{"compound": "low-cristobalite SiO2(101) (NH2 coverage: 4.9 nm⁻²)", "system": "band of the N-C stretch of CH3 bonded to N (mixed with the C-C stretch of CH3 bonded to C; the lower in wavenumber of 2 such; one mode per cell) at the reacting site after the step N-H* + Hf(NEtMe)4 → N-Hf(NEtMe)3* + HNEtMe, lateral cell size 1.6 nm²", "method": "PBEsol", "remark": "not checked against measurements; one of several forms of this termination; the product may have lower forms", "surface-normal component of the infrared intensity per cell [km/mol]": 0.2}
{"compound": "am-Ga2O3", "system": "O atom (of a hydroxyl; neighbours Ga at 1.86 Å (which has 4 O), Ga at 1.96 Å (5 O); H at 0.994 Å; 0.99 Å from the defect) at interstitial H (charge +1; as a hydroxyl; nearest metals Ga at 2.4 Å, Ga at 2.5 Å, Ga at 2.6 Å, Ga at 2.7 Å and Ga at 3.2 Å)", "method": "LAK on r²SCAN geometries", "remark": "such values missed their lab check; a learned potential made the glass", "¹⁷O NMR quadrupolar coupling parameter C_Q [MHz]": 6.08, "quadrupolar asymmetry parameter ηQ": 0.73}
{"compound": "gas-phase ligand exchange Ru(CH3)Cp(CO)2 + Si2H6 → RuHCp(CO)2 + CH3SiH2SiH3", "method": "r²SCAN-D4//ωB97X-D3(BJ)", "remark": "not checked against measurements; part of the path wasn't followed, so the barrier may be higher", "activation enthalpy at 298 K relative to the separated reactants on the singlet surface [kJ mol⁻¹]": 169.0}
{"compound": "4H-SiC", "system": "Ti_C, polytype 4H, h site, charge q = +2, relaxed off-site into a configuration resembling Ti_i–V_C, free-carrier scattering omitted, defect density 1e20/cm³, temperature 300 K, relaxation-time approx.", "method": "r²SCAN + T-matrix and Boltzmann transport", "remark": "this method missed its lab check on dopants that give free carriers; the defect's scattering is probably a little low", "phonon frequency at 50% cumulative lattice thermal conductivity [THz]": 2.4, "cutoff phonon mean free path for 50% accumulation of κ_lat [nm]": 2200}
{"compound": "tetragonal Pt-Al compound Pt8Al21", "space_group": "I41/a, no. 88", "method": "optB88-vdW//rev-vdW-DF2", "remark": "not checked against measurements", "harmonic formation free energy at 200 °C [eV atom⁻¹]": -0.763, "harmonic formation free energy at 300 °C [eV atom⁻¹]": -0.760, "harmonic formation free energy at 400 °C [eV atom⁻¹]": -0.756}
{"compound": "the reaction Ti(CH3)Cl3(g) + 9/2 [Al(CH3)2Cl]2(g) → Al3Ti(s) + 6 Al(CH3)Cl2(g) + 13 CH3(g)", "method": "ωB97M(2) with measured sublimation enthalpies and rev-vdW-DF2's formation energy of the solid", "remark": "the same calculation in ωB97M-V missed its lab check", "heat of reaction at 298 K (ΔH) [eV]": 27.59}
{"compound": "Ir", "space_group": "Fm-3m", "system": "Sc on Ir's site at the 1/2⟨110⟩ 60° dislocation, Burgers vector 1/2⟨110⟩, line along ⟨110⟩, glide plane (111), one defect per 8.1 Å of line", "method": "PBEsol", "Sc nearest-neighbour distance at the dislocation core [Å]": 2.65, "q_Löwdin(Sc) at the dislocation core [e]": 0.22, "distance r from the core center, most stable site [Å]": 4.2, "Voronoi excess volume of its most favourable core site before segregation [%]": 8.2}
{"compound": "gas-phase reaction Pt(iPr-amd)2 + H2O → Pt(OH)(iPr-amd) + HiPr-amd", "system": "iPr-amd: N,N'-diisopropylacetamidinato", "method": "transition-state theory on ωB97M-V//PBE0-D3(BJ)", "remark": "not checked against measurements; the saddle lies below the separated products; the barrier from the reactants' complex may be much higher", "log10 of the pseudo-first-order rate coefficient (s⁻¹) at 200 °C under 100 Pa of the co-reactant": -5.6, "log10 of the pseudo-first-order rate coefficient (s⁻¹) at 300 °C under 100 Pa of the co-reactant": -4.3, "log10 of the pseudo-first-order rate coefficient (s⁻¹) at 400 °C under 100 Pa of the co-reactant": -3.4}
{"compound": "oxygen vacancy in low-density amorphous InGaZnO4 (5.24 g/cm³)", "system": "realization no. 2 of the 168-atom cell", "method": "HSE06 + transition-state theory with r²SCAN prefactors", "remark": "a learned potential made the glass; not checked against measurements", "activation energy of the defect diffusion coefficient, charge +2, 100–400 °C [eV]": 1.52, "log10 of the diffusion prefactor in cm²/s (charge +2, 100 to 400 °C)": -2.2}
{"compound": "monoclinic ZrO2", "space_group": "P21/c", "system": "Cl on O's site next to a vacancy of O, charge -2, spin 1/2, on the O site with 4 Zr at a mean 2.21 Å and the O site with 3 Zr at a mean 2.09 Å, about C1 symmetry", "method": "PBEsol on HSE06 geometries", "total spin-up minus spin-down population of the Cl atoms [electrons]": 0.01, "total spin-up minus spin-down population of the O atoms [electrons]": 0.28, "total spin-up minus spin-down population of the Zr atoms [electrons]": 0.71}
{"compound": "Ti guest atoms at the symmetric (10-13)[1-210] tilt boundary of hcp Ru", "system": "sitting substitutionally on Ru positions, solute excess counted as 2.25 solute atoms per nm²", "method": "PBEsol + Landauer transport", "remark": "the same calculation in r2SCAN missed its lab check on pure metals' clean boundaries; may not be converged", "additional specific resistance due to the solute [fΩ m²]": 0.117, "Sharvin-corrected specific resistance [fΩ m²]": 0.437, "⟨R⟩, average electron reflection probability [%]": 43.3, "Landauer conductance per unit cross-sectional area [×10¹⁵ S/m²]": 0.9911}
{"compound": "CH4* → CH3* + H* over Rh(111) with a CH3 precoverage of 7.9 per nm²", "system": "simulation cell of 1.01 nm² in the surface plane", "method": "r²SCAN+rVV10//rev-vdW-DF2", "remark": "not checked against measurements; the layer rearranges into a higher form than its reference, and a lower one may exist; the search may have missed a lower arrangement of the layer; the slab's lower magnetic state isn't used", "ΔE_rxn (species adsorbed separately) [eV]": 1.16}
{"compound": "the gas-phase reaction ReCp(CO)2(OH2) → ReCp(CO)(OH2) + CO", "method": "a collision-limit estimate on CCSD(T)//PBE0-D3(BJ)", "remark": "not checked against measurements", "log₁₀ of the upper-bound high-pressure-limit rate coefficient in s⁻¹ at 200 °C": -8.3, "log₁₀ of the upper-bound high-pressure-limit rate coefficient in s⁻¹ at 300 °C": -3.6, "log₁₀ of the upper-bound high-pressure-limit rate coefficient in s⁻¹ at 400 °C": -0.3}
{"compound": "H⁻ formation from gaseous FeH(CO)2 by electron-induced ion-pair dissociation, leaving Fe(CO)2⁺", "method": "B2GP-PLYP-D3(BJ)//ωB97X-D3(BJ)", "remark": "not checked against measurements; a ground state's spin is unsure; spin-contaminated", "0 K thermochemical threshold energy [eV]": 7.92}
{"compound": "ZnO (hexagonal, P63mc) with 2.78% Ga occupancy on the Zn site (1.2×10²¹ cm⁻³)", "system": "periodic dopants in charge state q = 0, undoped lattice parameters from r2SCAN, w/o SOC", "method": "r2SCAN", "remark": "not checked against measurements", "Fermi energy measured from the bottom of the conduction band for rigid filling of the undoped host bands with as many electrons [eV]": 1.216, "Fermi-level density of states N(EF) for the same number of electrons in rigid host bands [per eV per cm³]": 2e+21}
{"compound": "tetragonal strontium palladium germanide (SrPdGe3)", "space_group": "I4mm, no. 107", "system": "relaxed using the r2SCAN functional", "method": "r²SCAN + spin-orbit coupling + Boltzmann transport with a constant mean free path", "remark": "the same calculation in r2SCAN missed its lab check; a component's sign depends on the scattering that is assumed", "ordinary Hall effect (OHE) coefficient in a weak a-axis magnetic field at 295 K (negative for electrons) [×10⁻¹⁰ m³/C]": -1.13, "295 K low-field ordinary Hall coefficient (B along c, electrons negative, holes positive) [×10⁻¹⁰ m³/C]": 1.94, "low-field ordinary Hall constant at 295 K, averaged over field directions (positive if hole-like) [×10⁻¹⁰ m³/C]": -0.107}
{"compound": "atomic F adsorbed on Al-terminated θ-CuAl2(001)", "method": "detailed balance with unit sticking on r²SCAN+rVV10//rev-vdW-DF2", "remark": "the same calculation in rev-vdW-DF2 missed its lab check on binding energies", "log10 of the desorption rate constant in s⁻¹ at 200 °C": -43.3, "log10 of the desorption rate constant in s⁻¹ at 300 °C": -33.3, "log10 of the desorption rate constant in s⁻¹ at 400 °C": -26.2}
{"compound": "pair of neutral Lu and Au atoms in vacuum", "system": "Au → Lu (at rest), vs. E_lab, classical scattering on the repulsive part of V(r), lowest state found", "method": "scalar-relativistic r²SCAN", "remark": "not checked against measurements", "Sn at 213 eV [eV Å²]": 565, "Sn at 638 eV [eV Å²]": 1140, "Sn at 2126 eV [eV Å²]": 2290, "Sn at 6377 eV [eV Å²]": 4070}
{"compound": "OH-terminated amorphous Al2O3 (7.2 OH nm⁻²)", "system": "reaction [C4H12NSi]* + Ru(tmm)(CO)3 → [C4H12NSi]Ru(tmm)(CO)2* + CO (Ru(tmm)(CO)3 = tricarbonyl(trimethylenemethane)ruthenium) at a full inhibitor layer of bis(dimethylamino)dimethylsilane (bound by SiMe2(NMe2)2 + H* → SiC4H12N* + C2H7N; 1.8 per nm²), 1.11 nm² supercell, gas pressure 10 Pa", "method": "transition-state theory on rev-vdW-DF2//r²SCAN+rVV10", "remark": "not checked against measurements; an unconfirmed saddle; one patch of a glass that a learned potential made; the slab has a lower form; with estimated vibrations", "kB T² d ln k/dT for the reaction from the adsorbed state at 250 °C [eV]": 1.99, "common logarithm of the forward reaction rate coefficient (per second, from the adsorbed state) at 250 °C": -7.2, "base-10 logarithm of the reverse rate coefficient in s⁻¹ at 250 °C": 6.4, "log10 of the reactive uptake coefficient at 250 °C": -21.1}
{"compound": "tetragonal (P42/nmc) ZrO2 with La on 6.25% of the cation sites and compensating vacancies on 1.56% of the O sites", "system": "stress-free, one quasi-random Zr30La2O63 cell", "method": "HSE06", "remark": "not checked against measurements; the tetragonal cell is distorted, and is tetragonal only on average", "calculated band gap (counting any defect levels) [eV]": 5.6}
{"compound": "Mo_4 adsorbed on pristine β-Mo2N(001)", "system": "lowest-energy geometry found, no chemical reaction with the support", "method": "RPBE", "remark": "the same calculation in r2SCAN+rVV10 missed its lab check", "Eb/n relative to isolated adatoms (positive = attractive) [eV]": 0.94, "ΔE per atom relative to bulk metal [eV]": 1.43, "Eb/n relative to isolated gas-phase atoms (positive = bound) [eV]": 4.22}
{"compound": "S substituting for one Si atom in the top layer of the Ni/Si-terminated NiSi(111) surface", "system": "lattice parameters b < a < c", "method": "BEEF-vdW on rescaled rev-vdW-DF2 geometries", "remark": "the same calculation in rev-vdW-DF2 missed its lab check on pure metals", "incorporation energy of S in place of Si (vs. gaseous H2S less H2 for S, crystalline Si for the removed atom) [eV]": -0.57, "impurity segregation energy, E(this site) − E(same site type 4.9 Å deep) [eV]": -1.64}
{"compound": "180° domain wall on the (100) plane in tetragonal PbTi0.917Zr0.083O3", "system": "one randomly disordered 180-site structure", "method": "r²SCAN on r²SCAN+rVV10 geometries", "remark": "not checked against measurements; the walls aren't all flat", "domain wall energy [mJ/m²]": 196, "mean DW migration barrier, planar wall, per step [mJ/m²]": 106}
{"compound": "hydroxylated hexagonal La2O3(0001) with a surface OH concentration of 10.0 × 10¹⁴ cm⁻²", "system": "reaction O-H* + SiMe3(NMe2) → O-SiMe3* + HNMe2 (first ligand exchange), 1.20 nm² slab cell", "method": "RPBE//r²SCAN+rVV10", "remark": "not checked against measurements", "E_ads before reaction (negative = bound) [eV]": 0.26, "reaction energy from separated reactants to separated products [eV]": -0.52, "energy of the adsorbed products relative to the separated reactants, before desorption [eV]": -0.52, "desorption energy E_des (gaseous product) [eV]": -0.01}